[DD-PBE0 on HSE06 geometries] c-BN, Co replacing B, charge +1, spin 1/2, about Cs symmetry, nucleus: N with 4 B at 1.54 to 1.57 Å, 3.96 Å from the atom with the most spin: a_iso(¹⁴N) = 4.56 MHz, dipolar hyperfine coupling T of ¹⁴N (A∥ = A_iso + 2T) = 1.02 MHz, ¹⁴N nuclear quadrupole coupling constant = -0.31 MHz, site spin magnetisation (Voronoi-cell integration) = 0.015 electrons
[DFT-HSE06] AlN, Ge replacing Al next to Si replacing Al, charge +1, spin 1/2, about Cs symmetry, nucleus: N with 3 Al at 1.87 to 1.91 Å and 1 Ge at 1.96 Å, 1.96 Å from the atom with the most spin (remark: this charge is never the stable one): a_iso(¹⁴N) = 61.1 MHz, dipolar hyperfine coupling T of ¹⁴N (A∥ = A_iso + 2T) = 6.63 MHz, ¹⁴N nuclear quadrupole coupling constant = 1.51 MHz, quadrupolar asymmetry parameter η_Q = 0.08, site spin magnetisation (Voronoi-cell integration) = 0.143 electrons, PAW-sphere s spin population of the atom = 0.020 electrons